[r2SCAN] LiCa₁₀La in #123: V/N = 41.0 Å3/atom